Computed values

| formula | symmetry | case | theory | result |
|---|---|---|---|---|
| Ruddlesden-Popper Ba2SnO4 | I4/mmm | +1% uniaxial strain along [110] | DFT (PBEsol) | lowest zone-center optical phonon frequency (negative if imaginary) 82.58 cm-1; average electronic part of the relative permittivity 4.402; long-wavelength refractive index n∞ averaged over polarisation directions 2.098 |
| TiTaZn2 | P4/mmm, no. 123 | - | DFT (PBEsol) | lowest zone-center optical phonon frequency (negative if imaginary) 125.6 cm-1 |
| Cu2Sb-type manganese aluminum germanide | - | ε_biax = -1% in the (110) plane | MACE-MPA-0 (machine-learned potential) | lowest zone-center optical phonon frequency (negative if imaginary) 124.6 cm-1 |
| K2TlAsBr6 | R3, no. 146 | - | DFT (PBEsol) | lowest zone-center optical phonon frequency (negative if imaginary) 34.28 cm-1; average electronic part of the relative permittivity 4.957; long-wavelength refractive index n∞ averaged over polarisation directions 2.227 |
| Be4SO3 | Amm2, no. 38 | ε_biax = -2% in the (001) plane | DFT (PBEsol) | lowest zone-center optical phonon frequency (negative if imaginary) 133.6 cm-1; average electronic part of the relative permittivity 3.998; long-wavelength refractive index n∞ averaged over polarisation directions 2.000 |
| Sn4GeSi3 | R3m | - | hybrid DFT (HSE06) | lowest zone-center optical phonon frequency (negative if imaginary) 31.33 cm-1 |
| ScAg5 | P4/mmm, no. 123 | - | DFT (PBEsol) | lowest zone-center optical phonon frequency (negative if imaginary) 81.63 cm-1 |
| Mg2PbSe4 | I-42m, no. 121 | - | DFT (r2SCAN) | lowest zone-center optical phonon frequency (negative if imaginary) 66.22 cm-1 |
| SiGe | Amm2, no. 38 | under +1.5% shear between [100] and [001] | hybrid DFT (HSE06) | lowest zone-center optical phonon frequency (negative if imaginary) 75.66 cm-1 |
| Ag2ZnGeS4 | I-42m | - | PET-OMat-S (machine-learned potential) | lowest zone-center optical phonon frequency (negative if imaginary) 48.92 cm-1 |
| Sc2ZnIn | P4/mmm, no. 123 | under +2.25% shear between [100] and [001] | hybrid DFT (HSE06) | lowest zone-center optical phonon frequency (negative if imaginary) 112.1 cm-1 |
| Zn4SeS2Te | Cm, no. 8 | uniaxial [100] strain of +1.2% | Stillinger-Weber (force field) | lowest zone-center optical phonon frequency (negative if imaginary) 84.15 cm-1 |